{"formula": "clean (110) surface of tungsten", "case": "reaction [C4H9O3P]H* + MoO2Cl2 → [C4H9O3P]MoOCl2(OH)* at a full inhibitor layer of butylphosphonic acid (bound by BuPO3H2 → PC4H10O3* + ½ H2; 5.4 per nm²), less one molecule per cell,, 1.48 nm² supercell, gas pressure 10 Pa", "xc": "transition-state theory on r2SCAN+rVV10", "remark": "not checked against measurements; from a constrained structure, not a true saddle; its electronic state is in doubt; other bonds change too; the adsorbed precursor is ionized, so this holds only at about one per cell; the reference layer relaxed to a lower form; the top may be a constrained point on the way into the layer; with estimated vibrations", "log10 of the site-normalised net rate (s⁻¹) at 250 °C, parallel reactions not considered": 4.2, "log10 of the site-normalised net rate (s⁻¹) at 400 °C, parallel reactions not considered": 4.2, "log10 of the site-normalised net rate (s⁻¹) at 550 °C, parallel reactions not considered": 4.0}
{"formula": "bare TiN(100)", "case": "reaction Ru(tmm)(CO)3 → Ru(tmm)(CO)2* + CO* (Ru(tmm)(CO)3 = tricarbonyl(trimethylenemethane)ruthenium) at a full inhibitor layer of butanethiol (bound by BuSH → C4H9S* + ½ H2; 5.6 per nm²), less one molecule per cell,, 1.78 nm² cell, gas at 10 Pa", "xc": "transition-state theory on r2SCAN+rVV10", "remark": "not checked against measurements; a structure isn't fully relaxed; an upper limit; from a constrained structure, not a true saddle; the final products' energy is unknown; the inhibitors move aside, over an unknown barrier; the reference layer relaxed to a lower form; the true top may be higher; with estimated vibrations", "log10 of the site-normalised net rate (s⁻¹) at 150 °C, parallel reactions not considered": -28.5, "log10 of the site-normalised net rate (s⁻¹) at 250 °C, parallel reactions not considered": -23.5, "log10 of the site-normalised net rate (s⁻¹) at 350 °C, parallel reactions not considered": -20.1}
{"formula": "a-SiO2 slab with 4.1 surface OH per nm²", "case": "reaction O-H* + Ru(EtCp)2 → O-Ru(EtCp)* + EtCpH (Ru(EtCp)2 = bis(ethylcyclopentadienyl)ruthenium) at a full inhibitor layer of trimethoxy(propyl)silane (bound by Si(nPr)(OMe)3 + H* → SiC5H13O2* + CH4O; 2.8 per nm²), less one molecule per cell,, 1.45 nm² supercell, gas pressure 10 Pa", "xc": "transition-state theory on HSE06-D3(BJ)//r2SCAN+rVV10", "remark": "not checked against measurements; one patch of a glass that a learned potential made; the slab has a lower form; with estimated vibrations", "log10 of the site-normalised net rate (s⁻¹) at 150 °C, parallel reactions not considered": -25.3, "log10 of the site-normalised net rate (s⁻¹) at 250 °C, parallel reactions not considered": -21.1, "log10 of the site-normalised net rate (s⁻¹) at 350 °C, parallel reactions not considered": -18.2}
{"formula": "bare Cu(111)", "case": "reaction HfCp(NMe2)3 → Hf(C5H5)(NMe2)2* + NMe2* (HfCp(NMe2)3 = (cyclopentadienyl)tris(dimethylamido)hafnium) at a full inhibitor layer of acetylacetone (enol) (bound by Hacac → C5H7O2* + ½ H2; 2.7 per nm²), 1.48 nm² cell, gas at 10 Pa", "xc": "transition-state theory on rev-vdW-DF2//r2SCAN+rVV10", "remark": "not checked against measurements; a structure isn't fully relaxed; from a constrained structure, not a true saddle; the final products' energy is unknown; the inhibitors move aside, over an unknown barrier; with estimated vibrations", "log10 of the site-normalised net rate (s⁻¹) at 150 °C, parallel reactions not considered": -26.8, "log10 of the site-normalised net rate (s⁻¹) at 250 °C, parallel reactions not considered": -22.8, "log10 of the site-normalised net rate (s⁻¹) at 350 °C, parallel reactions not considered": -20.0}
{"formula": "a-HfO2 slab with 6.7 surface OH per nm²", "case": "reaction O-H* + HfCp2Me2 → O-Hf(C5H5)2Me* + CH4 (HfCp2Me2 = bis(cyclopentadienyl)dimethylhafnium) at a full inhibitor layer of (dimethylamino)trimethylsilane (bound by SiMe3(NMe2) + H* → SiC3H9* + C2H7N; 2.5 per nm²), 1.19 nm² supercell, gas pressure 10 Pa", "xc": "transition-state theory on optB88-vdW//r2SCAN+rVV10", "remark": "not checked against measurements; one patch of a glass that a learned potential made; with estimated vibrations", "log10 of the site-normalised net rate (s⁻¹) at 150 °C, parallel reactions not considered": -16.2, "log10 of the site-normalised net rate (s⁻¹) at 250 °C, parallel reactions not considered": -13.6, "log10 of the site-normalised net rate (s⁻¹) at 350 °C, parallel reactions not considered": -11.8}
{"formula": "NH2/NH-terminated amorphous Si3N4 (4.3 NH2/nm², 4.3 NH/nm²)", "case": "reaction [C5H7O2]* + Ti(NMe2)4 → NMe2* + [C5H7O2]Ti(NMe2)3 (Ti(NMe2)4 = tetrakis(dimethylamido)titanium) at a full inhibitor layer of acetylacetone (enol) (bound by Hacac + NH2* → C5H7O2* + NH3; 3.4 per nm²), 1.16 nm² supercell, gas pressure 10 Pa", "xc": "transition-state theory on HSE06-D3(BJ)//r2SCAN+rVV10", "remark": "not checked against measurements; from a constrained structure, not a true saddle; its edge-sharing tetrahedra may be unusually reactive; one patch of a glass that a learned potential made; the final products' energy is unknown; the slab has a lower form; with estimated vibrations", "log10 of the site-normalised net rate (s⁻¹) at 150 °C, parallel reactions not considered": -64.8, "log10 of the site-normalised net rate (s⁻¹) at 250 °C, parallel reactions not considered": -53.2, "log10 of the site-normalised net rate (s⁻¹) at 350 °C, parallel reactions not considered": -45.3}
{"formula": "amorphous Al2O3 with 7.2 OH per nm²", "case": "reaction Mo(CO)6 → Mo(CO)5* + CO at a full inhibitor layer of (dimethylamino)dimethyl(octyl)silane (bound by SiMe2(nOct)(NMe2) + H* → SiC10H23* + C2H7N; 2.7 per nm²), 1.11 nm² cell, gas at 10 Pa", "xc": "transition-state theory on r2SCAN+rVV10", "remark": "not checked against measurements; from a constrained structure, not a true saddle; one patch of a glass that a learned potential made; the final products' energy is unknown; the slab has a lower form; with estimated vibrations", "log10 of the site-normalised net rate (s⁻¹) at 150 °C, parallel reactions not considered": -68.8, "log10 of the site-normalised net rate (s⁻¹) at 250 °C, parallel reactions not considered": -55.7, "log10 of the site-normalised net rate (s⁻¹) at 350 °C, parallel reactions not considered": -46.8}
{"formula": "clean (0001) surface of ruthenium", "case": "reaction OctSH → C8H17S* + H* (by C-H scission; OctSH = 1-octanethiol), 1.57 nm² supercell, gas pressure 10 Pa", "xc": "transition-state theory on optB88-vdW//r2SCAN+rVV10", "remark": "r2SCAN+rVV10 missed its lab check on sticking probabilities; assumes that the H is carried off; crowded by its periodic images; with estimated vibrations", "log10 of the site-normalised net rate (s⁻¹) at 150 °C, parallel reactions not considered": 3.5, "log10 of the site-normalised net rate (s⁻¹) at 250 °C, parallel reactions not considered": 4.2, "log10 of the site-normalised net rate (s⁻¹) at 350 °C, parallel reactions not considered": 4.2, "log10 of the site-normalised net rate (s⁻¹) at 450 °C, parallel reactions not considered": 4.2}